Computed values

With rev-vdW-DF2, we obtain for CHCHCCO adsorbed on Rh(100) a minimum adsorbate–surface C–Rh distance of 1.99 Å, a carbon–hydrogen bond length in the adsorbate of 1.10 Å, a longest C-C bond length in the adsorbate of 1.47 Å and a carbon–oxygen bond length in the adsorbate of 1.22 Å.